First-principles data

According to r2SCAN+rVV10, HSnPO3 [Cc] has a formation enthalpy of -1.70 eV/atom.